{"formula": "trigonal ordered Hg0.25Cd0.75S0.25Te0.75", "sg": "P3m1, No. 156", "case": "with the lattice vectors of HgZn3STe3", "xc": "PBEsol", "remark": "without LO-TO splitting", "top zone-centre optical mode [cm^-1]": 313}